{"compound": "In4As2PSb", "space_group": "I-4", "system": "+2% biaxial strain in the (001) plane", "method": "PET-MAD-S 1.6 (machine-learned potential)", "volume per atom [Å^3/atom]": 29.7}
{"compound": "beta-Mo2HfO8", "space_group": "C2/c, #15", "method": "r²SCAN+SOC", "volume per atom [Å^3/atom]": 12.9}